[PET-OMAD-S (machine-learned potential)] orthorhombic Sn2ZrSr3O9 [Cmmm], (010) in-plane biaxial strain of -1%: volume per atom = 13 Å³/atom
[CHGNet 0.3.0+D3(BJ) (machine-learned potential)] rhombohedral InSe [R3m], (0001) in-plane biaxial strain of +1.5%: volume per atom = 29 Å³/atom
[PET-MAD-S 1.6 (machine-learned potential)] Ta2Nb3CN4 [I4/mmm]: volume per atom = 11 Å³/atom
[DFT (PBEsol)] rhombohedral ZnSiN2 [R3m], (0001) in-plane biaxial strain of +1.5%: volume per atom = 11 Å³/atom